formula  symmetry  theory  net magnetic moment μ [μB per atom]
CuNa4O6Po  C2/c  r2SCAN meta-GGA  0.00
Br3FMnTl2  Immm  r2SCAN+U+rVV10  0.00